Computed values

| crystal | space group | theory | result |
|---|---|---|---|
| tantalum(III) chloride (TaCl3) | C2/m | MS2 | spin moment of Ta 0.00 μB |
| Fe2Ta | P6_3/mmc | LDA | spin moment of Ta 0.04 μB; spin moment of Fe 0.31 μB |
| C15 V2Ta | Fd-3m | PBE0 | spin moment of Ta 0.00 μB; spin moment of V 0.00 μB |